Simulation summary

compound	symmetry	method	shortest La nearest-neighbour distance [Å]	longest center-to-vertex distance in the La coordination polyhedron [Å]
monoclinic potassium lanthanum niobium oxide (KLa2NbO6)	C2/m	DFT-HSE06	2.352	2.621
Ba2LaBiO6	C2/m	DFT-HSE06	2.362	2.377